First-principles data

## gas-phase reaction MnCp(C2H4)(CO)2 → MnCp(C2H4)(CO) + CO
PBE0-D3(BJ) results
Mn-C distance to the leaving ligand in the reactant: 1.763 Å
total Wiberg-Mayer bond order to the leaving ligand: 1.02
relaxed force constant of the bond that breaks: 347 N/m
Bader charge on the leaving ligand in the reactant: -0.25 e
electronic dissociation energy to unrelaxed fragments: 214 kJ/mol

## gas-phase reaction MnCp(C2H4)(CO)2 → MnCp(CO)2 + C2H4
PBE0-D3(BJ) results
Mn-C distance to the leaving ligand in the reactant: 2.119 Å
total Wiberg-Mayer bond order to the leaving ligand: 0.91
Bader charge on the leaving ligand in the reactant: -0.17 e
electronic dissociation energy to unrelaxed fragments: 217 kJ/mol

## gas-phase reaction Mn(CO)5 → Mn(CO)4 + CO
PBE0-D3(BJ) results
Mn-C distance to the leaving ligand in the reactant: 1.841 Å
total Wiberg-Mayer bond order to the leaving ligand: 0.79
relaxed force constant of the bond that breaks: 255 N/m
Bader charge on the leaving ligand in the reactant: -0.18 e
electronic dissociation energy to unrelaxed fragments: 205 kJ/mol

## the gas-phase reaction MnCp(CO)3 → MnCp(CO)2 + CO
PBE0-D3(BJ) results
Mn-C distance to the leaving ligand in the reactant: 1.777 Å
total Wiberg-Mayer bond order to the leaving ligand: 1.00
relaxed force constant of the bond that breaks: 333 N/m
Bader charge on the leaving ligand in the reactant: -0.24 e
electronic dissociation energy to unrelaxed fragments: 250 kJ/mol